DFT results

Crystal & Case & Theory & Remark & Energy of desorption [eV] \\
\hline
otherwise clean GaAs(111)A-2×2 & reaction CH3* → CH3(g) (desorption of a radical) at a surface Ga atom, a neighbouring As bears nothing, 1.66 nm² cell & r2SCAN+rVV10 & not checked against measurements & 1.50 \\